Computed values

PET-OMat-S (machine-learned potential) run on monoclinic Cd3ZnSSe3 [Pm, No. 6], +0.8% biaxial strain in the (001) plane finished: E_strained − E_unstrained = 0.816 meV per atom, average in-plane normal stress (+ tensile, − compressive) = 0.597 GPa
PBE run on tetragonal GaAlP2 [P-4m2, No. 115], +1.5% biaxial strain in the (001) plane finished: E_strained − E_unstrained = 3.666 meV per atom, average in-plane normal stress (+ tensile, − compressive) = 1.882 GPa
rigid-ion Morse (force field) run on Mg2TiGeO6 [R3], +0.5% biaxial strain in the (0001) plane finished: E_strained − E_unstrained = 0.687 meV per atom, average in-plane normal stress (+ tensile, − compressive) = 2.139 GPa
PBE run on quartz-type germanium oxide, +2% biaxial strain in the (10-10) plane, other dimensions held finished: E_strained − E_unstrained = 2.916 meV per atom, average in-plane normal stress (+ tensile, − compressive) = 1.909 GPa
LDA run on Au4InBi [R3], +3% uniaxial strain along [0001] (remark: doubtful) finished: E_strained − E_unstrained = 3.927 meV per atom
rev-vdW-DF2 run on trigonal PbZnSSe [P3m1, No. 156], -3% uniaxial strain along [0001] finished: E_strained − E_unstrained = 1.212 meV per atom, uniaxial stress (tension positive) = -0.417 GPa
PET-MAD-S 1.6 (machine-learned potential) run on Mo2SeS3, two-dimensional structure, -1.2% uniaxial strain along a shortest lattice vector finished: E_strained − E_unstrained = 1.619 meV per atom, uniaxial stress as force per unit width (positive for tension) = -1.456 N/m
PET-OMAD-S+D3(BJ) (machine-learned potential) run on trigonal W2Mo2S3Se5 [P3m1, No. 156], +0.8% biaxial strain in the (0001) plane finished: E_strained − E_unstrained = 1.908 meV per atom, average in-plane normal stress (+ tensile, − compressive) = 2.117 GPa